Calculated properties

Compound; Symmetry; Case; experimental value; Theory; Remark; Result
PdCuAsO; P4/nmm; -; -; vdW-DF3-opt1; -; density of states within about 0.2 eV of the Fermi level 0.534 states/eV per atom
Rb8Na4BiAs3; Imm2; -; -; DFT-PBEsol; -; volume 37 Å³ per atom
YNi4ZnSn2; R-3m; (11-20) surface, 10.5 Å film; -; r²SCAN+rVV10; -; surface energy 1.6 J/m²
epsilon-titanium monoxide; -; -; -; HSE12s; -; density of states within about 0.4 eV of the Fermi level 0.078 states/eV per atom
La2Pd6B; P-3m1, no. 164; neutral Pd_La, 27-atom cell; -; DFT-HSE06; -; density of states within about 0.4 eV of the Fermi level 0.240 states/eV per atom
ZrTiCuAu3; Imm2, no. 44; -; -; DFT-PBEsol; -; "density of states within about 0.4 eV of the Fermi level 0.591 states/eV per atom; spin polarisation near the Fermi level 20.01 %; largest spin moment on one atom 0.460 μB; energy of mixing from Zr2CuAu3 and Ti2CuAu3 in the P4mm structure 8.478 meV/atom"
CoPt2Ni4; -; (100) film, about 8 Å thick (on the ordered crystal's own axes), with Au for the outermost Pt; -; DFT-PBEsol; -; net magnetic moment 0.7 μB per atom
InGa2P3; C2; (100) surface, 5.9 Å film; -; WC; doubtful: it includes the strain energy of another functional's geometry; surface energy 0.9 J/m²
HfZrMoN3; P63mc, no. 186; Sn_Mo, 1 in 8; -; DFT-HSE06; -; substitution energy 2.7 eV
SrAgZn2In; Imm2; -; -; DFT-HSE06; doubtful: it includes the strain energy of another functional's geometry; formation energy -0.2 eV per atom
wurtzite cadmium selenide; P63mc, no. 186; -; C44 = 13.4 GPa (hexagonal, single crystal, 298 K), Poisson's ratio = 0.37, longitudinal speed of sound = 3.63 km/s, transverse speed of sound = 1.54 km/s (single crystal, 300 K, piezoelectrically active shear mode), Debye temperature = 181 K; DFT-r2SCAN; -; "elastic constant C44 12.84 GPa; Poisson's ratio (Hill average) 0.370; longitudinal speed of sound in a polycrystal 3.612 km/s; transverse speed of sound in a polycrystal 1.643 km/s; elastic Debye temperature 179.6 K"
Hf4NiPd7Sn4; P-43m, no. 215; -; -; BEEF-vdW; -; formation energy -0.6 eV per atom
Ti2Pd3Te8Se2; P3m1, no. 156; Zr_Ti (next to 3 Se and 3 Te), 1 in 6; -; rVV10; -; substitution energy -0.8 eV
Ti2CGe MAX phase; P63/mmc; neutral C interstitial, 32-atom cell; -; DFT (LDA); -; density of states within about 0.4 eV of the Fermi level 0.407 states/eV per atom
delta-AuSn; P63/mmc; Pd substituting for Au, 1 in 16; -; DFT-HSE06; -; substitution energy -1.0 eV
Ti3AlC; Pm-3m, no. 221; Si_C, 1 in 8; -; r²SCAN+SOC; -; density of states within about 0.4 eV of the Fermi level 0.690 states/eV per atom